First-principles data

Within r2SCAN, TcSnBi14As8S12 in Pm is found to have a maximum atomic magnetic moment μ_max of 1.92 μB, a magnetization of 0.00 T and a min(E_non-FM) − EFM of -12 meV per magnetic atom.
Within r2SCAN, IrGaO3 in R-3 is found to have a net spin moment of 0.0 μB/atom.
CuTh2Nb3O12 in C2/c was studied in r2SCAN, where its volume equals 13 A^3/atom.
SnMnCa2O6 in P21/c was studied in r2SCAN+U, where its bulk modulus equals 178 GPa.
the InSc28As24Te8 (0001) surface in P-3m1 was studied in r2SCAN+rVV10, where its specific surface energy equals 0.4 J m-2.
Ta3IrBa3RbCsO13 in Cmcm was studied in r2SCAN+rVV10, where its volume equals 15 A^3/atom.
ordered IrAs0.5P1.5 in P21 was studied in r2SCAN+rVV10, where its volume equals 16 A^3/atom.
RhBe4Ga in F-43m was studied in r2SCAN, where its calculated density equals 6.08 g cm⁻³, its E_hull (compound itself excluded from the hull) equals -46 meV/atom, its atomisation energy per atom equals 4.34 eV atom⁻¹ and its DOS at EF equals 0.09 per eV per atom.
Cr3Ni2O12 in P21/c was studied in r2SCAN, where its shear modulus G equals 39 GPa and its Young's modulus (Y) equals 93 GPa.
Within r2SCAN+U, NiCd2Mg5O8 in P4/mmm is found to have a net spin moment of 0.0 μB/atom.
Within r2SCAN, Sc10GeN9 in P4mm (no spin) is found to have a calculated density of 4.22 g cm⁻³, an atomisation energy per atom of 6.23 eV atom⁻¹ and a DOS at EF of 0.327 per eV per atom.
Within r2SCAN, RuSeS in P213 is found to have a bulk modulus of 164 GPa.
Within HSEsol, ZnAg13Ba14SiSb13 in P-6 is found to have a volume of 30 A^3/atom.
Within r2SCAN+rVV10, Sr3SnSe2S2 in P31 is found to have a volume of 29 A^3/atom.
the Ca10As2S7 (12-1) surface in P21/c was studied in r2SCAN (remark: perhaps lowered by a distortion), where its specific surface energy equals 0.8 J m-2.
Within the study of adsorption in HSE06+D4 (starting from r2SCAN's structures), the chalcopyrite zinc silicon diarsenide (110) surface in I-42d is found to have an adsorption energy ΔE_O calculated with HSE06+D4 of 0.20 eV, an adsorption energy ΔE_S calculated with HSE06+D4 of -0.31 eV and a difference in adsorption energies ΔE_ads(O) − ΔE_ads(S) from D4-corrected HSE06 of 0.51 eV.
B9C2N9 in P1 was studied in r2SCAN+rVV10, where its net spin moment equals 0.0 μB/atom.
Tm2BaSe4 in Pnma was studied in G₀W₀@r2SCAN (remark: 4f levels left out), where its calculated smallest vertical QP gap minus fundamental QP gap (G₀W₀ without e–h interaction) equals 0.00 eV.
Within r2SCAN+rVV10, RhNdO3 in Pnma is found to have a calculated density of 8.21 g cm⁻³ and an E_hull (compound itself excluded from the hull) of 36 meV/atom.
double perovskite ZrMgLa2O6 was studied in HSE06, of the electrons alone, at long wavelengths, where its birefringence Δn equals 0.043 and its index of refraction equals 2.032.
Within a hydrogen-like model (on r2SCAN's band mass), Se-site As in La4O4TeSe in P-3m1 (remark: a hydrogen-like estimate) is found to have a dopant acceptor level above the VBM of 0.04 eV and a depth of the defect's deepest level from the nearer band edge of 0.04 eV.
Within r2SCAN+rVV10, Al2Ga3La2Ba in R-3m is found to have a volume of 28 A^3/atom.
Pd13MgCa2Si2 in P4/mmm was studied in r2SCAN, where its calculated density equals 8.87 g cm⁻³, its E_hull (compound itself excluded from the hull) equals 37 meV/atom, its atomisation energy per atom equals 4.40 eV atom⁻¹ and its DOS at EF equals 0.29 per eV per atom.
Within r2SCAN, AlNdSrGeO6 in P4/n is found to have a volume of 11 A^3/atom.